Relaxed structures from a DFT study of these cases:
- tricarbonyl(trimethylenemethane)ruthenium adsorbed on a full inhibitor layer of pinacolborane (bound by HBpin + H* → BC6H12O2* + H2; 1.7 per nm²) on amorphous Si3N4 with 4.3 NH2 and 4.3 NH per nm²
- the reaction N-H* + Ru(tmm)(CO)3 → N-Ru(CO)3(tmm·H)* (Ru(tmm)(CO)3 = tricarbonyl(trimethylenemethane)ruthenium) at a full inhibitor layer of pinacolborane (bound by HBpin + H* → BC6H12O2* + H2; 1.7 per nm²) on amorphous Si3N4 with 4.3 NH2 and 4.3 NH per nm²
- the reaction [C6H12BO2]* + Ru(tmm)(CO)3 → [C6H12BO2]Ru(tmm)(CO)2* + CO (Ru(tmm)(CO)3 = tricarbonyl(trimethylenemethane)ruthenium) at a full inhibitor layer of pinacolborane (bound by HBpin + H* → BC6H12O2* + H2; 1.7 per nm²) on amorphous Si3N4 with 4.3 NH2 and 4.3 NH per nm²
- the reaction Ru(tmm)(CO)3 → Ru(tmm)(CO)2* + CO (Ru(tmm)(CO)3 = tricarbonyl(trimethylenemethane)ruthenium) at a full inhibitor layer of pinacolborane (bound by HBpin + H* → BC6H12O2* + H2; 1.7 per nm²) on amorphous Si3N4 with 4.3 NH2 and 4.3 NH per nm²
- tricarbonyl(trimethylenemethane)ruthenium adsorbed on a full inhibitor layer of pinacolborane (bound by HBpin + H* → BC6H12O2* + H2; 1.7 per nm²), less one molecule per cell, on amorphous Si3N4 with 4.3 NH2 and 4.3 NH per nm²
- the reaction N-H* + Ru(tmm)(CO)3 → N-Ru(CO)3(tmm·H)* (Ru(tmm)(CO)3 = tricarbonyl(trimethylenemethane)ruthenium) at a full inhibitor layer of pinacolborane (bound by HBpin + H* → BC6H12O2* + H2; 1.7 per nm²), less one molecule per cell, on amorphous Si3N4 with 4.3 NH2 and 4.3 NH per nm²
- the reaction Ru(tmm)(CO)3 → Ru(tmm)(CO)2* + CO (Ru(tmm)(CO)3 = tricarbonyl(trimethylenemethane)ruthenium) at a full inhibitor layer of pinacolborane (bound by HBpin + H* → BC6H12O2* + H2; 1.7 per nm²), less one molecule per cell, on amorphous Si3N4 with 4.3 NH2 and 4.3 NH per nm²
- the reaction [C6H12BO2]* + Ru(tmm)(CO)3 → [C6H12BO2]Ru(tmm)(CO)2* + CO (Ru(tmm)(CO)3 = tricarbonyl(trimethylenemethane)ruthenium) at a full inhibitor layer of pinacolborane (bound by HBpin + H* → BC6H12O2* + H2; 1.7 per nm²), less one molecule per cell, on amorphous Si3N4 with 4.3 NH2 and 4.3 NH per nm²

They can include metastable forms and reference structures, such as a clean host or a free molecule. Learned potentials proposed many of the starting structures, and made any amorphous part.

A slab (BC12H45N46O4RuSi31), relaxed in r2SCAN+rVV10 with the first 39 atoms held:
140
Lattice="10.7284 0 0 0.5929 10.8538 0 0 0 27.5" pbc="T T F"
H 2.188 4.547 6
H 5.754 2.33 6.18
H 10.494 4.261 6.169
H 3.997 7.335 6.398
H 6.981 8.052 6.417
H 3.483 2.948 6.589
H 6.258 10.457 6.727
H 5.228 4.859 6.786
Si 1.007 4.577 6.898
H 1.956 8.568 7.009
H 10.335 1.802 7.178
N 3.734 6.919 7.282
Si 5.192 1.868 7.478
N 3.711 2.662 7.536
N 8.811 6.255 7.483
H 2.967 10.382 7.474
N 5.474 0.144 7.553
H 8.732 0.884 7.605
H 11.187 8.916 7.608
N 0.959 6.191 7.706
Si 7.428 7.49 7.714
N 8.138 0.096 7.828
Si 4.791 5.75 7.882
Si 2.231 7.385 7.867
N 10.335 8.554 8.019
N 1.193 3.546 8.275
Si 10.277 6.88 8.401
N 3.258 10.443 8.433
Si 10.619 2.415 8.501
N 6.178 6.616 8.522
Si 6.697 0.455 8.707
N 6.376 2.136 8.839
Si 2.889 3.427 8.774
Si 9.291 9.658 8.783
Si 8.696 4.95 8.914
N 7.897 8.588 8.904
N 9.094 3.269 8.985
N 3.942 4.813 9.137
N 2.371 7.853 9.543
Si 2.269 0.797 9.616
N 0.549 1.148 9.563
Si 3.485 9.26 9.63
Si 7.493 3.03 9.838
N 9.801 5.957 9.787
N 7.271 4.741 9.889
N 3.089 2.266 10
N 4.978 8.621 9.997
Si 6.636 8.918 10.041
Si 6.423 6.201 10.22
N 7.1 10.534 10.343
N 9.646 10.54 10.305
Si 3.907 5.1 10.815
N 3.436 10.563 10.804
Si 10.528 0.276 10.893
Si 1.962 7.069 11.095
N 7.019 7.595 11.111
N 5.007 6.276 11.248
N 2.284 5.345 11.256
N 7.764 2.462 11.465
Si 10.037 5.749 11.453
Si 8.428 10.347 11.501
Si 3.637 2.445 11.632
N 4.624 3.799 11.628
Si 4.706 7.942 11.618
N 0.981 9.685 11.583
N 11.107 7.066 11.738
N 10.535 4.125 11.855
N 3.032 7.991 12.138
N 4.73 1.269 12.246
N 10.462 1.357 12.27
Si 9.43 2.784 12.289
N 8.962 8.872 12.326
Si 4.366 10.697 12.266
Si 1.478 4.267 12.409
Si 10.629 8.592 12.374
Si 6.44 1.735 12.532
H 4.957 4.156 12.511
N 8.706 6.024 12.495
Si 7.923 7.524 12.55
N 2.209 2.679 12.582
N 5.253 9.275 12.595
Si 2.139 9.356 12.841
N 7.384 0.378 12.903
Si 1.246 1.39 13.243
H 8.65 5.384 13.28
N 2.926 10.824 13.315
H 5.818 9.136 13.428
H 7.86 10.669 13.736
N 0.842 8.768 13.845
N 8.981 3.245 13.899
N 1.713 4.971 13.948
N 6.225 2.755 13.974
H 5.285 3.126 14.041
H 6.899 3.519 14.004
H 1.655 5.962 14.126
N 7.117 7.733 14.066
H 9.798 3.564 14.411
H 6.474 7.022 14.391
H 8.55 2.526 14.472
H 4.445 0.014 14.848
N 0.748 1.802 14.837
H 1.606 4.41 14.778
H 7.795 7.931 14.799
H 10.621 1.356 15.149
B 0.55 8.269 15.128
H 3.529 2.219 15.36
H 1.455 1.64 15.545
O 9.972 8.062 15.554
C 5.011 0.045 15.77
H 10.651 5.51 15.769
H 8.905 5.729 15.917
Ru 6.247 1.911 16.092
O 1.479 7.897 16.075
H 6.09 9.976 16.067
C 7.916 1.074 16.201
C 4.033 2.189 16.322
O 8.91 0.506 16.379
C 9.857 5.847 16.437
C 4.556 0.94 16.782
C 10.04 7.315 16.798
C 6.759 3.538 16.879
H 3.735 2.938 17.046
H 9.836 5.209 17.322
H 7.956 7.488 17.284
C 0.756 7.65 17.31
H 1.543 5.636 17.422
O 7 4.496 17.477
H 11.049 9.754 17.594
C 8.92 7.784 17.705
H 8.934 8.867 17.821
C 5.429 1.047 17.92
C 1.441 6.52 18.051
C 0.817 8.938 18.12
H 5.936 0.154 18.266
H 1.864 9.208 18.265
H 2.438 6.838 18.358
H 5.197 1.777 18.686
H 9.002 7.318 18.689
H 0.877 6.249 18.946
H 11.079 8.818 19.099

A slab (BC6H39N46O2Si31), relaxed in r2SCAN+rVV10 with the first 39 atoms held:
125
Lattice="10.7284 0 0 0.5929 10.8538 0 0 0 27.5" pbc="T T F"
H 2.188 4.547 6
H 5.754 2.33 6.18
H 10.494 4.261 6.169
H 3.997 7.335 6.398
H 6.981 8.052 6.417
H 3.483 2.948 6.589
H 6.258 10.457 6.727
H 5.228 4.859 6.786
Si 1.007 4.577 6.898
H 1.956 8.568 7.009
H 10.335 1.802 7.178
N 3.734 6.919 7.282
Si 5.192 1.868 7.478
N 3.711 2.662 7.536
N 8.811 6.255 7.483
H 2.967 10.382 7.474
N 5.474 0.144 7.553
H 8.732 0.884 7.605
H 11.187 8.916 7.608
N 0.959 6.191 7.706
Si 7.428 7.49 7.714
N 8.138 0.096 7.828
Si 4.791 5.75 7.882
Si 2.231 7.385 7.867
N 10.335 8.554 8.019
N 1.193 3.546 8.275
Si 10.277 6.88 8.401
N 3.258 10.443 8.433
Si 10.619 2.415 8.501
N 6.178 6.616 8.522
Si 6.697 0.455 8.707
N 6.376 2.136 8.839
Si 2.889 3.427 8.774
Si 9.291 9.658 8.783
Si 8.696 4.95 8.914
N 7.897 8.588 8.904
N 9.094 3.269 8.985
N 3.942 4.813 9.137
N 2.371 7.853 9.543
Si 2.268 0.797 9.617
N 0.547 1.138 9.552
Si 3.485 9.261 9.632
Si 7.497 3.028 9.84
N 9.792 5.969 9.782
N 7.275 4.741 9.895
N 3.081 2.264 10.002
N 4.978 8.626 10.001
Si 6.637 8.919 10.039
Si 6.423 6.199 10.218
N 7.101 10.534 10.341
N 9.65 10.536 10.308
Si 3.922 5.086 10.827
N 3.431 10.561 10.813
Si 10.537 0.27 10.888
Si 1.969 7.057 11.096
N 7.022 7.595 11.109
N 5.01 6.278 11.248
N 2.298 5.333 11.284
Si 10.025 5.747 11.437
N 7.791 2.455 11.46
Si 8.428 10.353 11.5
Si 3.648 2.447 11.634
N 4.636 3.786 11.608
Si 4.707 7.94 11.617
N 0.978 9.672 11.578
N 11.11 7.051 11.736
N 10.509 4.117 11.796
N 3.035 7.984 12.139
N 4.735 1.269 12.263
N 10.496 1.353 12.26
Si 9.444 2.759 12.273
N 8.964 8.872 12.337
Si 4.376 10.701 12.275
Si 1.427 4.242 12.379
Si 10.63 8.578 12.369
H 5.108 4.007 12.481
N 8.722 6.034 12.507
Si 7.921 7.527 12.546
Si 6.455 1.774 12.552
N 2.212 2.701 12.591
N 5.253 9.27 12.601
Si 2.145 9.355 12.824
N 7.389 0.386 12.899
H 8.583 5.362 13.249
Si 1.271 1.383 13.265
N 2.929 10.812 13.325
H 5.797 9.129 13.447
H 7.876 10.663 13.722
N 6.23 2.896 13.827
N 0.854 8.751 13.838
N 9.094 3.18 13.926
N 1.305 4.862 14.003
H 0.99 5.826 14.065
N 7.106 7.705 14.069
H 7.061 3.333 14.208
H 9.854 3.741 14.303
H 6.464 6.969 14.337
H 8.968 2.377 14.533
H 5.522 2.69 14.517
H 2.159 4.776 14.541
H 7.797 7.82 14.807
N 0.833 1.601 14.914
B 0.542 8.565 15.186
H 0.679 2.541 15.25
H 1.438 1.095 15.546
O 10.019 8.108 15.611
O 1.395 8.794 16.254
H 0.954 6.198 16.684
H 8.401 9.736 16.811
H 10.013 10.464 16.85
C 9.976 8.305 17.045
C 9.382 9.688 17.288
H 9.427 6.237 17.37
H 8.069 7.369 17.354
C 0.76 8.227 17.423
C 1.257 6.791 17.55
H 2.346 6.804 17.592
C 9.106 7.233 17.668
H 9.256 9.891 18.352
H 0.879 6.307 18.452
H 0.94 10.096 18.497
C 1.155 9.039 18.64
H 9.136 7.299 18.757
H 2.225 8.928 18.821
H 0.621 8.687 19.526

A slab (BC13H45N46O5RuSi31), relaxed in r2SCAN+rVV10 with the first 39 atoms held:
142
Lattice="10.7284 0 0 0.5929 10.8538 0 0 0 27.5" pbc="T T F"
H 2.188 4.547 6
H 5.754 2.33 6.18
H 10.494 4.261 6.169
H 3.997 7.335 6.398
H 6.981 8.052 6.417
H 3.483 2.948 6.589
H 6.258 10.457 6.727
H 5.228 4.859 6.786
Si 1.007 4.577 6.898
H 1.956 8.568 7.009
H 10.335 1.802 7.178
N 3.734 6.919 7.282
Si 5.192 1.868 7.478
N 3.711 2.662 7.536
N 8.811 6.255 7.483
H 2.967 10.382 7.474
N 5.474 0.144 7.553
H 8.732 0.884 7.605
H 11.187 8.916 7.608
N 0.959 6.191 7.706
Si 7.428 7.49 7.714
N 8.138 0.096 7.828
Si 4.791 5.75 7.882
Si 2.231 7.385 7.867
N 10.335 8.554 8.019
N 1.193 3.546 8.275
Si 10.277 6.88 8.401
N 3.258 10.443 8.433
Si 10.619 2.415 8.501
N 6.178 6.616 8.522
Si 6.697 0.455 8.707
N 6.376 2.136 8.839
Si 2.889 3.427 8.774
Si 9.291 9.658 8.783
Si 8.696 4.95 8.914
N 7.897 8.588 8.904
N 9.094 3.269 8.985
N 3.942 4.813 9.137
N 2.371 7.853 9.543
Si 2.261 0.796 9.618
N 0.54 1.141 9.569
Si 3.484 9.261 9.629
Si 7.5 3.026 9.839
N 9.798 5.962 9.776
N 7.275 4.739 9.895
N 3.08 2.261 9.998
N 4.977 8.627 10.003
Si 6.638 8.916 10.04
Si 6.424 6.198 10.216
N 7.104 10.53 10.343
N 9.656 10.521 10.323
Si 3.925 5.089 10.825
N 3.424 10.559 10.81
Si 10.536 0.275 10.919
Si 1.965 7.062 11.101
N 7.037 7.587 11.093
N 5.011 6.283 11.249
N 2.302 5.338 11.287
Si 10.025 5.744 11.429
N 7.798 2.445 11.457
Si 8.427 10.34 11.51
Si 3.654 2.453 11.626
N 4.65 3.786 11.591
Si 4.696 7.942 11.617
N 0.97 9.681 11.627
N 11.098 7.059 11.722
N 10.503 4.106 11.782
N 3.027 7.986 12.153
N 4.736 1.268 12.255
N 10.505 1.361 12.296
Si 9.446 2.758 12.271
Si 4.379 10.699 12.259
Si 1.418 4.241 12.366
Si 10.625 8.57 12.391
N 8.954 8.86 12.369
Si 6.456 1.766 12.544
H 5.115 4.008 12.468
N 8.725 6.022 12.499
Si 7.912 7.506 12.54
N 2.23 2.718 12.587
N 5.266 9.271 12.585
N 7.387 0.381 12.905
Si 2.138 9.353 12.861
H 8.546 5.321 13.206
Si 1.297 1.403 13.317
N 2.947 10.812 13.323
H 5.745 9.123 13.468
H 7.828 10.651 13.716
N 6.233 2.888 13.814
N 9.06 3.217 13.913
N 0.856 8.721 13.878
N 1.215 4.94 13.951
H 0.549 5.707 13.962
N 7.035 7.622 14.034
H 7.031 3.391 14.178
H 6.352 6.893 14.215
H 9.829 3.744 14.317
H 2.074 5.303 14.345
H 8.842 2.433 14.518
H 5.483 2.758 14.47
H 7.691 7.643 14.807
N 0.947 1.647 14.957
H 0.347 2.454 15.086
B 0.545 8.165 15.125
O 10.112 7.41 15.314
O 3.775 4.278 15.359
O 5.109 10.686 15.437
C 3.642 0.542 15.646
C 3.168 3.362 15.689
H 10.032 0.21 16.264
H 1.431 5.549 16.339
O 1.269 8.269 16.303
H 10.06 5.019 16.375
Ru 2.429 1.791 16.464
H 8.422 5.673 16.462
H 9.48 1.85 16.661
C 9.961 7.148 16.726
H 8.002 8.045 16.779
C 9.424 5.738 16.892
C 9.949 0.949 17.058
H 9.313 9.182 17.104
C 1.53 6.097 17.275
C 0.689 7.365 17.277
C 8.966 8.163 17.277
H 2.577 6.374 17.407
H 1.837 10.094 17.359
C 0.546 1.236 17.691
H 0.204 3.348 17.724
C 1.483 0.194 17.81
H 9.299 0.562 17.852
C 3.688 1.997 17.857
H 9.36 5.466 17.948
C 0.909 2.57 17.991
H 1.244 5.434 18.093
H 8.802 8.024 18.347
H 2.183 0.171 18.636
O 4.475 2.175 18.673
C 0.747 8.001 18.654
H 10.997 8.979 18.677
H 1.53 2.797 18.849
H 1.788 8.123 18.957
H 10.985 7.355 19.386

A slab (BC13H45N46O5RuSi31), relaxed in r2SCAN+rVV10 with the first 39 atoms held:
142
Lattice="10.7284 0 0 0.5929 10.8538 0 0 0 27.5" pbc="T T F"
H 2.188 4.547 6
H 5.754 2.33 6.18
H 10.494 4.261 6.169
H 3.997 7.335 6.398
H 6.981 8.052 6.417
H 3.483 2.948 6.589
H 6.258 10.457 6.727
H 5.228 4.859 6.786
Si 1.007 4.577 6.898
H 1.956 8.568 7.009
H 10.335 1.802 7.178
N 3.734 6.919 7.282
Si 5.192 1.868 7.478
N 3.711 2.662 7.536
N 8.811 6.255 7.483
H 2.967 10.382 7.474
N 5.474 0.144 7.553
H 8.732 0.884 7.605
H 11.187 8.916 7.608
N 0.959 6.191 7.706
Si 7.428 7.49 7.714
N 8.138 0.096 7.828
Si 4.791 5.75 7.882
Si 2.231 7.385 7.867
N 10.335 8.554 8.019
N 1.193 3.546 8.275
Si 10.277 6.88 8.401
N 3.258 10.443 8.433
Si 10.619 2.415 8.501
N 6.178 6.616 8.522
Si 6.697 0.455 8.707
N 6.376 2.136 8.839
Si 2.889 3.427 8.774
Si 9.291 9.658 8.783
Si 8.696 4.95 8.914
N 7.897 8.588 8.904
N 9.094 3.269 8.985
N 3.942 4.813 9.137
N 2.371 7.853 9.543
Si 2.261 0.796 9.619
N 0.54 1.141 9.57
Si 3.483 9.261 9.629
Si 7.499 3.026 9.839
N 9.798 5.962 9.776
N 7.275 4.739 9.895
N 3.08 2.261 9.998
N 4.977 8.627 10.003
Si 6.638 8.917 10.04
Si 6.424 6.198 10.216
N 7.104 10.531 10.343
N 9.656 10.52 10.323
Si 3.924 5.089 10.825
N 3.424 10.559 10.81
Si 10.536 0.275 10.919
Si 1.965 7.061 11.101
N 7.037 7.588 11.093
N 5.011 6.283 11.249
N 2.302 5.337 11.286
Si 10.025 5.744 11.429
N 7.797 2.445 11.457
Si 8.427 10.34 11.51
Si 3.654 2.452 11.626
N 4.65 3.786 11.592
Si 4.696 7.942 11.617
N 0.969 9.681 11.628
N 11.099 7.059 11.722
N 10.504 4.106 11.781
N 3.027 7.985 12.153
N 4.735 1.268 12.256
N 10.504 1.361 12.296
Si 9.445 2.758 12.27
Si 4.379 10.698 12.26
Si 1.418 4.24 12.365
Si 10.625 8.569 12.392
N 8.954 8.86 12.369
Si 6.456 1.766 12.544
H 5.115 4.008 12.467
N 8.725 6.022 12.498
Si 7.912 7.506 12.54
N 2.229 2.716 12.587
N 5.266 9.271 12.586
N 7.387 0.381 12.905
Si 2.138 9.352 12.862
H 8.546 5.321 13.206
Si 1.296 1.402 13.316
N 2.946 10.812 13.324
H 5.746 9.123 13.468
H 7.829 10.651 13.716
N 6.233 2.886 13.815
N 9.059 3.22 13.911
N 0.856 8.719 13.878
N 1.219 4.938 13.951
H 0.562 5.713 13.962
N 7.034 7.621 14.034
H 7.028 3.393 14.179
H 6.348 6.896 14.212
H 9.828 3.747 14.315
H 2.082 5.288 14.348
H 8.839 2.437 14.517
H 5.477 2.763 14.467
H 7.691 7.636 14.807
N 0.938 1.645 14.954
H 0.335 2.449 15.081
B 0.545 8.16 15.125
O 10.109 7.41 15.312
O 3.772 4.259 15.39
O 5.08 10.664 15.461
C 3.614 0.521 15.669
C 3.16 3.345 15.716
H 9.989 0.258 16.224
H 1.415 5.534 16.333
O 1.27 8.257 16.302
H 10.041 5.018 16.37
Ru 2.402 1.777 16.478
H 8.408 5.683 16.464
H 9.447 1.892 16.655
C 9.958 7.147 16.725
H 8.007 8.062 16.776
C 9.412 5.741 16.89
C 9.905 0.979 17.034
H 9.327 9.185 17.108
C 1.522 6.081 17.268
C 0.687 7.354 17.275
C 8.97 8.169 17.277
H 1.77 10.094 17.343
H 2.571 6.353 17.396
C 0.5 1.243 17.683
H 0.185 3.358 17.734
C 1.422 0.187 17.804
H 9.248 0.58 17.816
C 3.653 1.967 17.882
H 9.349 5.467 17.946
C 0.877 2.568 17.999
H 1.235 5.42 18.088
H 8.803 8.027 18.346
H 2.114 0.15 18.637
O 4.433 2.136 18.706
C 0.751 7.985 18.654
H 11.002 8.963 18.684
H 1.497 2.78 18.861
H 1.793 8.103 18.954
H 10.99 7.336 19.384

A slab (BC6H39N46O2Si31), relaxed in r2SCAN+rVV10 with the first 39 atoms held:
125
Lattice="10.7284 0 0 0.5929 10.8538 0 0 0 27.5" pbc="T T F"
H 2.188 4.547 6
H 5.754 2.33 6.18
H 10.494 4.261 6.169
H 3.997 7.335 6.398
H 6.981 8.052 6.417
H 3.483 2.948 6.589
H 6.258 10.457 6.727
H 5.228 4.859 6.786
Si 1.007 4.577 6.898
H 1.956 8.568 7.009
H 10.335 1.802 7.178
N 3.734 6.919 7.282
Si 5.192 1.868 7.478
N 3.711 2.662 7.536
N 8.811 6.255 7.483
H 2.967 10.382 7.474
N 5.474 0.144 7.553
H 8.732 0.884 7.605
H 11.187 8.916 7.608
N 0.959 6.191 7.706
Si 7.428 7.49 7.714
N 8.138 0.096 7.828
Si 4.791 5.75 7.882
Si 2.231 7.385 7.867
N 10.335 8.554 8.019
N 1.193 3.546 8.275
Si 10.277 6.88 8.401
N 3.258 10.443 8.433
Si 10.619 2.415 8.501
N 6.178 6.616 8.522
Si 6.697 0.455 8.707
N 6.376 2.136 8.839
Si 2.889 3.427 8.774
Si 9.291 9.658 8.783
Si 8.696 4.95 8.914
N 7.897 8.588 8.904
N 9.094 3.269 8.985
N 3.942 4.813 9.137
N 2.371 7.853 9.543
Si 2.268 0.797 9.617
N 0.547 1.138 9.553
Si 3.484 9.262 9.632
Si 7.498 3.028 9.84
N 9.793 5.968 9.781
N 7.275 4.741 9.895
N 3.079 2.264 10.002
N 4.978 8.626 10
Si 6.637 8.92 10.039
Si 6.422 6.199 10.217
N 7.101 10.534 10.342
N 9.65 10.534 10.308
Si 3.923 5.084 10.827
N 3.431 10.562 10.813
Si 10.537 0.27 10.889
Si 1.971 7.056 11.097
N 7.019 7.596 11.109
N 5.01 6.277 11.246
N 2.299 5.332 11.287
Si 10.027 5.747 11.436
N 7.792 2.455 11.46
Si 8.428 10.352 11.5
Si 3.648 2.447 11.634
N 4.638 3.784 11.606
Si 4.711 7.94 11.616
N 0.979 9.672 11.58
N 11.11 7.051 11.734
N 10.509 4.116 11.795
N 3.036 7.984 12.139
N 4.736 1.268 12.262
N 10.497 1.354 12.261
Si 9.445 2.759 12.273
N 8.965 8.87 12.337
Si 4.376 10.701 12.277
Si 1.425 4.24 12.38
Si 10.631 8.577 12.368
H 5.112 4.006 12.478
N 8.726 6.036 12.508
Si 7.921 7.525 12.546
Si 6.455 1.773 12.552
N 2.214 2.701 12.592
N 5.255 9.271 12.601
Si 2.146 9.353 12.826
N 7.39 0.385 12.899
H 8.565 5.349 13.234
Si 1.271 1.382 13.266
N 2.931 10.811 13.327
H 5.803 9.132 13.444
H 7.879 10.663 13.723
N 6.23 2.896 13.827
N 0.858 8.745 13.838
N 9.095 3.182 13.927
N 1.29 4.859 14.005
H 0.932 5.808 14.066
N 7.098 7.697 14.065
H 7.062 3.33 14.21
H 9.855 3.744 14.303
H 6.44 6.968 14.316
H 8.969 2.381 14.536
H 5.519 2.695 14.513
H 2.151 4.816 14.538
H 7.79 7.779 14.806
N 0.835 1.598 14.915
H 0.673 2.538 15.246
B 0.541 8.491 15.174
H 1.45 1.103 15.546
O 10.023 7.989 15.559
O 1.374 8.69 16.262
H 0.988 6.066 16.642
H 8.326 9.506 16.797
H 9.912 10.287 16.89
C 9.95 8.123 16.999
H 9.457 6.025 17.189
H 8.067 7.118 17.239
C 9.302 9.472 17.287
C 0.73 8.081 17.405
C 1.263 6.657 17.518
H 2.351 6.698 17.577
C 9.106 6.991 17.551
H 0.884 6.155 18.41
H 9.154 9.629 18.357
H 0.847 9.936 18.508
H 9.128 6.989 18.644
C 1.077 8.88 18.644
H 2.144 8.786 18.852
H 0.526 8.507 19.512

A slab (BC13H45N46O5RuSi31), relaxed in r2SCAN+rVV10 with the first 39 atoms held:
142
Lattice="10.7284 0 0 0.5929 10.8538 0 0 0 27.5" pbc="T T F"
H 2.188 4.547 6
H 5.754 2.33 6.18
H 10.494 4.261 6.169
H 3.997 7.335 6.398
H 6.981 8.052 6.417
H 3.483 2.948 6.589
H 6.258 10.457 6.727
H 5.228 4.859 6.786
Si 1.007 4.577 6.898
H 1.956 8.568 7.009
H 10.335 1.802 7.178
N 3.734 6.919 7.282
Si 5.192 1.868 7.478
N 3.711 2.662 7.536
N 8.811 6.255 7.483
H 2.967 10.382 7.474
N 5.474 0.144 7.553
H 8.732 0.884 7.605
H 11.187 8.916 7.608
N 0.959 6.191 7.706
Si 7.428 7.49 7.714
N 8.138 0.096 7.828
Si 4.791 5.75 7.882
Si 2.231 7.385 7.867
N 10.335 8.554 8.019
N 1.193 3.546 8.275
Si 10.277 6.88 8.401
N 3.258 10.443 8.433
Si 10.619 2.415 8.501
N 6.178 6.616 8.522
Si 6.697 0.455 8.707
N 6.376 2.136 8.839
Si 2.889 3.427 8.774
Si 9.291 9.658 8.783
Si 8.696 4.95 8.914
N 7.897 8.588 8.904
N 9.094 3.269 8.985
N 3.942 4.813 9.137
N 2.371 7.853 9.543
Si 2.265 0.796 9.617
N 0.543 1.136 9.563
Si 3.484 9.262 9.632
Si 7.496 3.029 9.841
N 9.794 5.971 9.783
N 7.275 4.742 9.894
N 3.083 2.26 9.996
N 4.978 8.63 10.002
Si 6.636 8.922 10.037
Si 6.423 6.202 10.217
N 7.107 10.533 10.344
N 9.656 10.517 10.315
Si 3.923 5.089 10.826
N 3.423 10.56 10.811
Si 10.534 0.264 10.904
Si 1.966 7.059 11.098
N 7.025 7.6 11.103
N 5.009 6.283 11.242
N 2.295 5.335 11.275
Si 10.021 5.747 11.438
N 7.788 2.456 11.462
Si 8.432 10.341 11.507
Si 3.652 2.447 11.626
N 4.636 3.789 11.607
Si 4.706 7.942 11.62
N 0.963 9.677 11.643
N 10.504 4.114 11.787
N 11.109 7.047 11.755
N 3.031 7.988 12.135
N 4.734 1.266 12.253
N 10.483 1.359 12.268
Si 9.435 2.766 12.27
Si 4.369 10.704 12.273
Si 1.426 4.236 12.36
Si 10.633 8.563 12.412
N 8.969 8.863 12.363
H 5.095 4.013 12.487
N 8.71 6.025 12.498
Si 7.916 7.519 12.542
Si 6.45 1.768 12.554
N 2.21 2.697 12.569
N 5.24 9.273 12.608
N 7.385 0.38 12.899
Si 2.153 9.344 12.857
H 8.56 5.345 13.232
Si 1.263 1.388 13.252
N 2.919 10.82 13.313
H 5.804 9.136 13.442
H 7.868 10.663 13.726
N 6.218 2.878 13.834
N 9.085 3.207 13.922
N 0.9 8.697 13.902
N 1.304 4.864 13.981
H 1.003 5.834 14.009
N 7.064 7.693 14.038
H 7.025 3.354 14.214
H 9.85 3.765 14.293
H 6.384 6.978 14.268
H 8.92 2.423 14.542
H 5.488 2.692 14.506
H 2.172 4.797 14.501
O 4.278 6.419 14.719
H 7.746 7.756 14.784
N 0.854 1.623 14.908
H 0.533 2.547 15.165
B 0.502 8.236 15.157
O 9.955 7.697 15.309
C 3.896 7.24 15.436
H 1.648 1.394 15.492
O 3.699 0.312 15.908
C 3.811 10.13 16.083
H 0.608 5.522 16.263
O 1.188 8.2 16.4
H 9.114 5.516 16.491
H 7.751 6.629 16.535
H 8.157 9.103 16.487
C 9.666 7.599 16.716
Ru 3.487 8.433 16.832
C 8.735 6.424 16.957
H 9.718 9.747 17.009
C 9.019 8.917 17.13
C 0.817 5.957 17.241
C 11.077 7.4 17.326
H 6.121 7.704 17.256
H 1.893 5.922 17.409
C 5.486 8.514 17.593
H 5.938 9.498 17.56
H 0.33 5.35 18.006
H 8.605 6.249 18.027
C 0.611 0.733 18.103
O 1.396 1.541 18.132
H 4.559 6.116 18.179
H 8.672 8.895 18.163
C 3.926 6.938 18.492
C 4.511 8.232 18.613
C 0.452 7.939 18.734
H 11.11 9.025 18.751
C 3.651 9.331 18.904
H 4.078 10.326 18.911
H 3.108 6.667 19.147
H 1.388 7.639 19.197
H 10.368 7.523 19.335
H 2.798 9.181 19.553
